Computed values

When HfVSeTe3 (Pm, monoclinic) is calculated with r²SCAN, the near-Fermi-level density of states (DOS, window half-width ≈ 0.2 eV) is 0.355 states/eV per atom, the near-E_F spin polarization is 44.41 % and the maximum atom-resolved spin moment is 1.784 μB.
When Y4Al5Zn (Amm2, orthorhombic) (uniaxial strain ∥ [100]: +1%, transverse dimensions constant) is calculated with r²SCAN, the near-Fermi-level density of states (DOS, window half-width ≈ 0.2 eV) is 0.723 states/eV per atom, the strain energy is 1.035 meV atom⁻¹ and the uniaxial stress σ (positive in tension) is 1.516 GPa.
We ran SCAN+rVV10 on NbWMo (P3m1, trigonal) (pressure: 16 GPa) and found that its near-Fermi-level density of states (DOS, window half-width ≈ 0.2 eV) is 0.445 states/eV per atom and its average Fermi velocity is 8.717 10⁵ m/s.
When Cr2Pd2AgAu3 (Fmmm, orthorhombic) is calculated with rVV10, the near-Fermi-level density of states (DOS, window half-width ≈ 0.2 eV) is 0.570 states/eV per atom, the near-E_F spin polarization is 78.44 % and the maximum atom-resolved spin moment is 3.626 μB.
When TiTa4Fe5 (P4/mmm, tetragonal) is calculated with LDA, the near-Fermi-level density of states (DOS, window half-width ≈ 0.2 eV) is 0.802 states/eV per atom, the near-E_F spin polarization is 67.53 % and the maximum atom-resolved spin moment is 1.021 μB.
When Hf2Sn2C3O (R-3m) (at 15 GPa) is calculated with r2SCAN+SOC, the near-Fermi-level density of states (DOS, window half-width ≈ 0.2 eV) is 0.294 states/eV per atom.
We ran BEEF-vdW on Zr2TaNbGe2 (Immm, orthorhombic) (+1.2% equibiaxial strain in (001)) (remark: doubtful: the average over energy may be far from the value at the Fermi level itself, and can even change the other way) and found that its near-Fermi-level density of states (DOS, window half-width ≈ 0.2 eV) is 0.504 states/eV per atom.
We ran WC on Pb2CSn (Ama2, orthorhombic) and found that its near-Fermi-level density of states (DOS, window half-width ≈ 0.2 eV) is 0.329 states/eV per atom.
When Mg4LaAl3 (P4/mmm, tetragonal) (lattice fixed to that of Mg4LaGa3) is calculated with PBEsol, the near-Fermi-level density of states (DOS, window half-width ≈ 0.2 eV) is 0.380 states/eV per atom, the arithmetic mean of the Voigt and Reuss shear moduli is 32.37 GPa, the Young's modulus (Voigt–Reuss–Hill average) is 83.02 GPa, the C11 is 95.11 GPa, the C12 is 49.68 GPa and the C13 is 44.69 GPa.
When Cu2SnSiP4 (I-4) is calculated with r²SCAN, the near-Fermi-level density of states (DOS, window half-width ≈ 0.2 eV) is 0.486 states/eV per atom, the arithmetic mean of the Voigt and Reuss shear moduli is 24.30 GPa, the Young's modulus (Voigt–Reuss–Hill average) is 66.90 GPa, the C11 is 103.6 GPa, the C12 is 88.23 GPa and the C13 is 76.64 GPa.
When Mg2GaAl2 (P2/m) is calculated with LDA, the near-Fermi-level density of states (DOS, window half-width ≈ 0.2 eV) is 0.365 states/eV per atom.
We ran LDA on Sr2Pt3CuSn4 (P-4m2, tetragonal) and found that its near-Fermi-level density of states (DOS, window half-width ≈ 0.2 eV) is 0.450 states/eV per atom.